| Formula | System | Method | Remark | log10 of the surface reaction rate constant in s⁻¹, starting from the adsorbed state, at 100 °C | log10 of the surface reaction rate constant in s⁻¹, starting from the adsorbed state, at 200 °C | log10 of the surface reaction rate constant in s⁻¹, starting from the adsorbed state, at 300 °C | log10 of the surface reaction rate constant in s⁻¹, starting from the adsorbed state, at 400 °C |
|---|---|---|---|---|---|---|---|
| Si(100)-(2×1) with 0.5 ML NH2 and 0.5 ML H, one of each per dimer, every NH2 on the same side of the dimer row | reaction N-H* + Hf(NEtMe)4 → N-Hf(NEtMe)3* + HNEtMe (first ligand exchange), 1.18 nm² cell | transition-state theory on rev-vdW-DF2//r2SCAN+rVV10 | r2SCAN+rVV10 missed its lab check on barriers; crowded by its periodic images | 8.8 | 9.6 | 10.1 | 10.5 |